compound  case  functional  remark  Si 2p3/2 XPS chemical shift vs. Si bonded to 2 H and 2 I in SiH2I2 vapor [eV]
La2O3(0001) (hexagonal, hydroxylated, 10.0 OH/nm²)  Si atom (in H2ISi; bonded to 2 H and I, and to O of the surface) of reacted SiH2I2 (split into H2ISi (on O) and I (on La)), coverage 0.83 × 10¹⁴ cm⁻²  PBEsol ΔSCF on r2SCAN+rVV10 geometries  not checked against measurements; one of several forms of this termination; the surface is metastable, as it has a lower form; other products may be lower; a little less sure, as it converged slowly  -3.09